r2SCAN meta-GGA predicts that Sn incorporated on the Ge sublattice (SnGe) (6-fold site) in rhombohedral BaGe7P12 (space group R-3, no. 148) (1 of 14 replaced) has an a-axis lattice constant of 12.79 angstrom, a c-axis length of 9.356 angstrom, a mean distance between the dopant and its 6 nearest neighbours of 2.690 angstrom and a change in average atomic volume of 1.221 %.